Calculated properties

HSE06 gives Mg2YRu2 (I4/mmm) an E_f of 0.00 eV per atom.

LDA predicts that Zn4S2SeTe (P4mm) (remark: doubtful: it includes the strain energy of another functional's geometry) has an E_f of -0.42 eV per atom.

PBEsol gives Mg2Cd (C2/c) an E_f of -0.08 eV per atom.

PBEsol gives FePtNi (I4mm) an E_f of -0.11 eV per atom.

HSE06 gives K2SCl4 (I4/mmm) an E_f of -1.20 eV per atom.

r2SCAN+SOC gives PdCu4 (I4/m) an E_f of -0.07 eV per atom.

PET-MAD-S 1.6 (machine-learned potential) predicts that Cd4S2SeTe (I-42m) has an E_f of -0.73 eV per atom.

BEEF-vdW gives LaTi2Si2C (P4/mmm) an E_f of -0.77 eV per atom.

HSE06 predicts that MgCdZn5O7 (R3m) has an E_f of -1.60 eV per atom.

MACE-MPA-0+D3(BJ) (machine-learned potential) predicts that TaOI2 (C2/m) has an E_f of -1.63 eV per atom.

r2SCAN predicts that WTiSi2 (P21/m) has an E_f of -0.39 eV per atom.

HSE06 predicts that TaNb2Au6In3 (Cmmm) has an E_f of -0.12 eV per atom.